First-principles data

rhombohedral LiN<sub>3</sub> (R-3m, no. 166) by r2SCAN (remark: doubtful) → hole mass (harmonic mean over directions) 2.024 m_e
rhombohedral WTi<sub>2</sub>TaC<sub>4</sub> (R3m, no. 160), on the lattice of WTi2VC4 by PBEsol → theoretical band gap 0.00 eV